Simulation summary

formula  case  theory  remark  isotropic hf interaction constant a of ⁶⁹Ga [MHz]  ⁶⁹Ga anisotropic hyperfine parameter b (A∥ = a + 2b) [MHz]
wurtzite GaN  platinum substituting for gallium (Pt_Ga), charge +2, spin 1/2, about Cs symmetry, nucleus: Ga with 4 N at 1.92 to 2.01 Å, 3.28 Å from the atom with the most spin, mean of 2 alike  DD-PBE0 on HSE06 geometries  the isotropic part lacks core polarization  16.1  2.85